First-principles data

DFT-PBEsol gives Hf2CTe (P63/mmc, hexagonal) a mean atomic volume of 17 A^3/atom.
PBE+U gives Gd3Cu3Ga8 (Immm, orthorhombic) a mean atomic volume of 18 A^3/atom.